DFT results

When an M-phase (P21/c) HfO2 (-111) film with 5 layers of metal ions and vacuum on both sides (after adsorption of 1 HCl per 44 Å² on each of the two surfaces) is calculated with r2SCAN+rVV10 (remark: not checked against measurements), the mean d(cation–Cl) for 1-coordinate Cl at the surface is 2.57 Å, the average net Bader charge of Cl with 1 cation neighbor at the surface is -0.73 e, the average bond length of 3-fold coordinated surface O is 2.11 Å, the average Bader charge of 3-fold coordinated surface O is -1.31 e, the average bond length of 4-fold coordinated surface O is 2.17 Å and the average Bader charge of 4-fold coordinated surface O is -1.34 e.
We ran r2SCAN+rVV10 on a free-standing ZrO2 slab (parent phase: polar orthorhombic Pca21, orientation: (111), cation layers: 5) (bulk P along [001], HCl surface density of 3 per 46 Å² on each of the two faces) (remark: not checked against measurements; it may have no barrier to the lower form; only metastable) and found that its mean bond length of Cl bound to 1 cation (at the polarization's negative face) is 2.51 Å, its mean Bader charge of Cl bound to 1 cation (at the polarization's negative face) is -0.66 e, its ⟨M–Cl⟩ bond length of 2-coordinated Cl at the negative polar (P⁻) termination is 2.63 Å, its mean QTAIM charge of Cl coordinated by 2 cations at the negative-polarization surface is -0.67 e, its ⟨M–O⟩ bond length of 3-coordinated O at the negative polar (P⁻) termination is 2.11 Å and its mean QTAIM charge of O coordinated by 3 cations at the negative-polarization surface is -1.30 e.